Calculated properties

With HSE06-D3(BJ)//r²SCAN+rVV10, we obtain for the reaction [C5H7O2]* + Hf(MeCp)2Me2 → Me* + [C5H7O2]Hf(MeCp)2Me* (Hf(MeCp)2Me2 = dimethylbis(methylcyclopentadienyl)hafnium) at a full inhibitor layer of acetylacetone (enol) (bound by Hacac + OH* → C5H7O2* + H2O; 3.3 per nm²), less one molecule per cell, on non-crystalline HfO2 with 6.7 surface OH groups per square nanometer (1.19 nm² cell) (remark: not checked against measurements; an unconfirmed saddle; one patch of a glass that a learned potential made) a transition-state energy (relative to the separated reactants) of 1.31 eV and an activation barrier (from the adsorbed state) of 2.11 eV.
With transition-state theory on r²SCAN+rVV10, we obtain for H2 adsorbed on TiN(111), with a full layer of O in the places of the next N, and H on one O in three, carrying the product of O-H* + Ru(tmm)(CO)3 → O-Ru(CO)3(tmm·H)* (0.93 nm² cell, gas at 10 Pa) (remark: not checked against measurements; the precursor's own reaction is doubtful; the reference surface relaxed to a lower form) a log10 of the equilibrium fractional coverage by the intact molecule, ignoring reactions (250 °C) of -8.0.
With transition-state theory on optB88-vdW//r²SCAN+rVV10, we obtain for the reaction Hf(NMe2)4 → C8H23HfN4* + H* (by C-H scission; Hf(NMe2)4 = tetrakis(dimethylamido)hafnium) at a full inhibitor layer of aniline (bound by aniline → C6H6N* + ½ H2; 3.9 per nm²) on bare Cu(100) (1.01 nm² cell, gas at 10 Pa) (remark: not checked against measurements; with estimated vibrations) a Arrhenius activation energy of the reaction from the adsorbed state (250 °C) of 1.80 eV, a log10 of the rate constant of the reaction from the adsorbed state in s⁻¹ (250 °C) of -7.4, a log10 of the reverse rate constant in s⁻¹ (250 °C) of 5.3 and a log10 of the reaction probability per collision (250 °C) of -17.7.
With transition-state theory on rev-vdW-DF2//r²SCAN+rVV10, we obtain for the reaction C2F3O2* + H2 → CF3COOH + H* at a full inhibitor layer of CF3COOH (bound by CF3COOH + OH* → C2O2F3* + H2O; 3.4 per nm²) on non-crystalline SiO2 with 4.1 surface OH groups per square nanometer (1.45 nm² cell, gas at 10 Pa) (remark: r2SCAN+rVV10 missed its lab check on layers' densities and losses; one patch of a glass that a learned potential made; the slab has a lower form) a Arrhenius activation energy of the reaction from the adsorbed state (250 °C) of 1.81 eV, a log10 of the rate constant of the reaction from the adsorbed state in s⁻¹ (250 °C) of -7.9, a log10 of the reverse rate constant in s⁻¹ (250 °C) of 1.3 and a log10 of the reaction probability per collision (250 °C) of -20.4.